Computed values

alpha-gallium nitride, indium replacing gallium (In_{Ga}), defect conc. 1E20/cm³, charge 0 | PBEsol (partly with r2SCAN force constants) + T-matrix and Boltzmann transport (remark: the same calculation in r2SCAN missed its lab check) | mean phonon-defect scattering rate from the mass change alone (1 THz) 0.022 ns⁻¹ | mean phonon-defect scattering rate from the mass change alone (1.5 THz) 0.12 ns⁻¹ | mean phonon-defect scattering rate from the mass change alone (2 THz) 0.46 ns⁻¹ | mean phonon-defect scattering rate from the mass change alone (3 THz) 4.5 ns⁻¹ | mean phonon-defect scattering rate from the mass change alone (4 THz) 35 ns⁻¹ | mean phonon-defect scattering rate from the mass change alone (6 THz) 18 ns⁻¹
bilayer of a-HfO2 on top of a-SiO2, Hf atom (bonded to 7 O at 2.06 to 2.33 Å; 3.3 Å into the amorphous HfO2 from the interface) in a stack | r2SCAN ΔSCF on HSE06 geometries (remark: atoms' shifts narrowly missed their lab check; one small model of the interface; the frozen core made Hf's shifts 21% too large in test molecules) | core-level Hf 4f binding-energy shift (relative to the mean line inside the amorphous HfO2) 0.21 eV
the gas-phase dissociative ionization e⁻ + Si(tBu)Cl2 → Si(tBu)Cl + Cl⁺ + 2 e⁻ | B2GP-PLYP-D3(BJ)//ωB97X-D3(BJ) (remark: not checked against measurements) | thermochemical threshold energy at 0 K 16.34 eV
H2S adsorbed on α-cristobalite SiO2(101) with 4.9 Cl per nm², associative (non-dissociative) adsorption at 0.61 nm⁻² | r2SCAN+rVV10 | net Bader charge on the adsorbate 0.01 e | vacuum level shift on adsorption 0.02 eV
(11-20) slab in vacuum with 10 cation layers cleaved from bulk wurtzite ZnO (space group P6_3mc), after adsorption of 2 H2O per 29 Å² on each of the two surfaces | r2SCAN+rVV10 (remark: not checked against measurements; sensitive to the arrangement of H) | mean bond length of O bound to 3 cations (at the face with the higher vacuum level) 1.93 Å | mean Bader charge of O bound to 3 cations (at the face with the higher vacuum level) -1.27 e | mean bond length of OH bound to 1 cation (at the face with the higher vacuum level) 1.95 Å | mean Bader charge of OH bound to 1 cation (at the face with the higher vacuum level) -0.67 e | mean bond length of OH bound to 3 cations (at the face with the higher vacuum level) 2.04 Å | mean Bader charge of OH bound to 3 cations (at the face with the higher vacuum level) -0.66 e
Al4 cluster on Ru(0001), most stable cluster geometry obtained, surface reaction not included | r2SCAN+rVV10 (remark: this method missed its lab check; a larger cell may hold a lower, longer shape) | binding energy per atom against isolated adatoms (positive if bound) 0.15 eV | energy to detach one atom as an isolated adatom 0.13 eV | energy per atom relative to the bulk metal -0.92 eV | binding energy per atom against free atoms (positive if bound) 4.66 eV | energy to split into adsorbed clusters of 2 and 2 atoms 0.67 eV
hydroxylated m-ZrO2(-111) with 4.5 × 10¹⁴ bridging OH/cm², reaction MoCl5 → MoCl4* + Cl* at a full inhibitor layer of aniline (bound by aniline + OH* → C6H6N* + H2O; 2.3 per nm²), less one molecule per cell,, slab cell with a surface area of 1.33 nm² | r2SCAN+rVV10 (remark: not checked against measurements) | transition-state energy (relative to the separated reactants) -2.17 eV | activation barrier (from the adsorbed state) 0.53 eV | shift of the transition-state energy by the inhibitor (inhibited less uninhibited surface, each at its best site) 0.77 eV | reaction energy (from the separated reactants to the adsorbed products) -2.60 eV
the reaction Si2Cl6* → SiCl2SiCl3* + Cl* on Si-terminated tetragonal MoSi2(112) | RPBE//rev-vdW-DF2 (remark: not checked against measurements) | reaction energy (each species adsorbed separately) -1.38 eV
missing O atom near the interface of amorphous Al2O3 with amorphous InGaZn4O7, z = 0.7 Å into a-Al2O3 (z = 0 at interface 1), bonding neighbors: 2 Al, 1 Zn | TASK (remark: one site in one model; one charge is only metastable; includes a wider rearrangement of the stack; not converged with the cell's size; a lower structure may be missing; the same calculation in HSE06 missed its lab check) | transition level above valence band of amorphous InGaZn4O7 (+2/+1) 3.06 eV | transition level above valence band of amorphous InGaZn4O7 (+2/0) 2.41 eV
aqueous conversion of [In(NH2OH)2(H2O)4]³⁺ (octahedral, singlet, ligand bound by 2 O on N, protonated at amine N ×2) to [In(NH2OH)2(H2O)5]³⁺ (capped octahedral, singlet, ligand bound by 2 O on N, protonated at amine N ×2), balanced by liquid water; ligand, in any protonation state: hydroxylamine | PBE0-D3(BJ)/SMD//B3LYP-D4 with no outer waters (remark: not checked against measurements) | standard Gibbs energy change at 25 °C 20.3 kJ/mol
the gas-phase ion-pair formation e⁻ + TaCl5(py) → TaCl4(py)⁺ + Cl⁻ + e⁻, py: pyridine | B2GP-PLYP-D3(BJ)//ωB97X-D3(BJ) (remark: not checked against measurements) | thermochemical threshold energy at 0 K 6.63 eV
O/TiN(111) (1 ML in bulk-continuation N sites, 1/3 of the O present as OH), surface Ti atom (bonded to 3 O, and to O of the adsorbate; 0.6 Å above the adsorbate-free surface's top heavy atom) beside adsorbed atomic O, surface coverage 1.08 nm⁻² | r2SCAN ΔSCF on r2SCAN+rVV10 geometries (remark: its lab check passed, but had no case like this; an idealized termination; its calibration, in a metal, may not carry over; a bond of the surface opens) | core-level Ti 2p3/2 binding energy (from the Fermi level, calibrated to one measured line) 456.11 eV
SiH3(NiPr2) adsorbed on fluorinated β-Ga2O3(010), with 2.9 terminal F and 8.7 bridging F per nm², coverage 0.73 per nm², intact | rev-vdW-DF2//r2SCAN+rVV10 (remark: not checked against measurements; the surface is metastable, as it has a lower form; at best metastable, as a reacted form is lower in r2SCAN+rVV10) | adsorption energy (negative if bound) -1.26 eV
sapphire (alumina), rhodium replacing aluminum (Rh_{Al}), charge 0, atom: Al with 6 O at 1.85 to 2.01 Å, 2.6 Å from the defect | r2SCAN ΔSCF (remark: such values missed their lab check, which had only other elements) | core-level Al 2p binding-energy shift (relative to the perfect crystal) 0.18 eV | initial-state part of the Al 2p shift (relative to the perfect crystal) 0.23 eV | final-state (screening) part of the Al 2p shift (relative to the perfect crystal) -0.05 eV
rutile TiO2 supercell (16 formula units) with 1 Al substituting for Ti and 1 Cl for O, stress-free Cm structure, most stable atomic arrangement found, ideal rutile cell setting (a ≤ b) | LDA (remark: the same calculation in r2SCAN+rVV10 missed its lab check; the rutile cell can't hold a distortion that may lower it; the cell is polar, so this may be a frozen ferroelectric's response; undoped rutile TiO2 comes out much too soft) | soft-mode frequency along a 36 cm-1 | soft-mode frequency along b 36 cm-1 | soft-mode frequency along c 36 cm-1 | soft-mode share of the ionic permittivity along a 0.47 | soft-mode share of the ionic permittivity along b 0.47 | soft-mode share of the ionic permittivity along c 0.74
one Nb atom on substrate-free monolayer 1H-WS2 with a W-centred vacancy including three of its first-shell S atoms (cut from the top face) | rev-vdW-DF2 on r2SCAN+rVV10 geometries (remark: the same calculation in r2SCAN+rVV10 missed its lab check) | binding energy (at its deepest site, against the free atom, positive if bound) 9.28 eV | energy relative to the free atom (at the transition state for passing through) -8.47 eV | energy relative to an adatom on the pristine sheet (at its deepest site) -6.87 eV | energy relative to an adatom on the pristine sheet (at the transition state for passing through) -6.05 eV
wurtzite ZnO with Be on 50% of the cation sites, stress-free, one quasi-random Zn24Be24O48 cell, uniform polarization reversal through the layered hexagonal structure | LDA (remark: not checked against measurements) | switching barrier 240.0 meV per formula unit | energy of the reversed state relative to the start, with the dopants left in place -2.8 meV per formula unit | spontaneous polarization (half the charge switched along c) 104.0 μC/cm²
product complex of the gas-phase reaction Hf(CH3O)(MeCp)2(CH3) + Si(OH)(NH2)3 → Hf(OSi(NH2)3)(CH3O)(MeCp)(CH3) + MeCpH, singlet; second reactant: a molecular model of a silanol on nitride; surface modeled: silicon nitride; MeCpH: 1-methylcyclopentadiene | PBE0-D3(BJ)//ωB97X-D3(BJ) (remark: not checked against measurements) | enthalpy at 298 K relative to the separated reactants -52.9 kJ/mol
(La, Nb):HfO2, antipolar orthorhombic Pbca, La/(all cations) = 3.12%, Nb/(all cations) = 3.12%, stress-free, Hf30LaNbO64 SQS supercell, one configuration | HSE06 on r2SCAN+rVV10 geometries (remark: not checked against measurements) | calculated band gap (counting any defect levels) 4.6 eV
4L MoS2 in the AbA/CaC/AcA/CbC configuration, site letters run upward through the stack, cations lowercase and anions uppercase | LDA (remark: not checked against measurements) | spacing between the facing atomic planes of layers 1 and 2 (from the bottom) 2.895 Å | spacing between the facing atomic planes of layers 2 and 3 (from the bottom) 2.931 Å | spacing between the facing atomic planes of layers 3 and 4 (from the bottom) 2.895 Å
single Zn atom on S-deficient freestanding monolayer 1T-ZrS2, one S atom removed from the top surface | HSE06+rVV10 on r2SCAN+rVV10 geometries (remark: the same calculation in r2SCAN+rVV10 missed its lab check) | binding energy (at its deepest site, against the free atom, positive if bound) 1.08 eV | energy relative to the free atom (at the transition state for passing through) 0.78 eV | energy relative to an adatom on the pristine sheet (at its deepest site) -1.01 eV | energy relative to an adatom on the pristine sheet (at the transition state for passing through) 0.86 eV
a-InZnO (In:Zn = 1:5), O atom (of a hydroxyl; neighbours Zn at 2.06 Å (which has 4 O), Zn at 2.07 Å (4 O), Zn at 2.09 Å (4 O); H at 0.970 Å; 0.97 Å from the defect) at interstitial H (charge +1; as a hydroxyl; nearest metals Zn at 2.4 Å, Zn at 2.5 Å, Zn at 2.5 Å, Zn at 2.6 Å and Zn at 2.7 Å) | r2SCAN (remark: such values missed their lab check; a learned potential made the glass; includes a lasting rearrangement of the glass) | quadrupole coupling C_Q of ¹⁷O -6.28 MHz | field-gradient asymmetry η 0.44
additional C atom in a-TaN, in one cell, at the highest saddle of the easiest endless path, with nearby atoms N 1.87, Ta 2.04, Ta 2.05, Ta 2.20 Å away | r2SCAN (remark: a learned potential made the glass) | Bader charge of C -1.12 e | rough partial volume of C 7.2 Å³ | largest displacement of a host atom (one of N) 1.04 Å
ZnMe2 adsorbed on Si(100)-(2×1), with one Cl on each dimer atom, coverage 0.85 per nm², intact | HSE06-D3//r2SCAN+rVV10 (remark: not checked against measurements; at best metastable, as a reacted form is lower in r2SCAN+rVV10) | adsorption energy (negative if bound) -0.32 eV
a free-standing (101) film of 6 cation layers cut from tetragonal (P42/nmc) HfO2, indexed on a 3.6 × 3.6 × 5.2 Å cell, bare, doped with 1 La for Hf and 1 interstitial H per 45 Å² cell, dopants in the outermost cation layer | r2SCAN+rVV10 (remark: this method missed its lab check; the doped film is only metastable; the doped film is only metastable with the dopants in the middle) | segregation energy from the film's middle (negative if favorable) -3.114 eV per La
two-atom system of uncharged Li and Pt in free space, lowest potential curve found, separated-atom asymptote set to zero | scalar-relativistic Hartree-Fock (remark: not checked against measurements) | interaction energy (0.125 Å apart) 9658.5 eV | interaction energy (0.15 Å apart) 6858.0 eV | interaction energy (0.2 Å apart) 3785.1 eV | interaction energy (0.25 Å apart) 2312.6 eV | interaction energy (0.3 Å apart) 1519.7 eV | interaction energy (0.35 Å apart) 1041.3 eV
grain boundary diffusion of Al along the Σ5 (310)[001] symmetric tilt grain boundary in fcc Cu | PBEsol (remark: the same calculation in r2SCAN missed its lab check) | energy of the substitutional Al above the most stable state of Al there 0.00 eV | energy of the pair of substitutional Al and a vacancy on Cu sites above the most stable state of Al there 0.74 eV | energy of the Al interstitial or interstitialcy above the most stable state of Al there 0.32 eV
fluorinated (111) facet of bixbyite In2O3 carrying 3.4 F per square nanometre, ligand transfer F* + SiHCl(CH3)2 → H* + SiFCl(CH3)2, which hands H to a top In atom (originally bonded to 3 O and 3 F), A = 1.78 nm² per surface cell | transition-state theory on rev-vdW-DF2//r2SCAN+rVV10 (remark: r2SCAN+rVV10 missed its lab check on barriers) | log10 of the rate of crossing the barrier in s⁻¹ (from the gas at 1 Torr, per free site, 150 °C) -6.2 | log10 of the rate of crossing the barrier in s⁻¹ (from the gas at 1 Torr, per free site, 250 °C) -5.0 | log10 of the rate of crossing the barrier in s⁻¹ (from the gas at 1 Torr, per free site, 350 °C) -4.1 | log10 of the rate constant of crossing the barrier in s⁻¹ (from the adsorbed state, 150 °C) 2.2 | log10 of the rate constant of crossing the barrier in s⁻¹ (from the adsorbed state, 250 °C) 4.1 | log10 of the rate constant of crossing the barrier in s⁻¹ (from the adsorbed state, 350 °C) 5.5
hydrogen-covered (000-1) face of 4H-SiC with bilayer-high surface steps, reaction Al(CH3)3(g) + H* → Al(CH3)2* + CH4(g) (exchange with a surface group; the two bonds swap partners) at a surface Si atom at a step's edge, lateral cell area of 2.62 nm² | rev-vdW-DF2//r2SCAN+rVV10 (remark: not checked against measurements) | adsorption energy before reaction (negative if bound) -0.68 eV | reaction energy (from the separated reactants to the separated products) -0.19 eV | reaction energy (from the separated reactants to the adsorbed products, before desorption) -0.32 eV | desorption energy of the gaseous product 0.13 eV
gas-phase dissociation Nb(vinyl)Cl4⁻ → NbCl4 + C2H3⁻ | ωB97M-V//ωB97X-D3(BJ) (remark: not checked against measurements) | dissociation energy at 0 K 4.21 eV
interstitial O at the coincidence interface of B20 CoSi(001) with Ti(0001), most stable site, one solute atom per 1.15 nm², matched at 6:15 surface cells, rotated by 0°, Ti strained by 3.4% and -0.5% | r2SCAN (remark: an idealized interface, with no sites tried inside the Ti; the partner has distorted; may not be fully relaxed; the host has moments that may be an artifact; the interface was relaxed in a higher electronic state) | shortest O-Ti distance from the solute 1.92 Å | Voronoi volume of the O solute 10.9 Å³
[Fe(CH3N5)2(OH)2(H2O)2]+ in water, distorted octahedral, sextet, ligand bound by 2 ring N, protonated at ring N ×2; ligand, in any protonation state: 5-aminotetrazolate | B3LYP-D4/C-PCM with no outer waters | highest harmonic wavenumber 3820 cm-1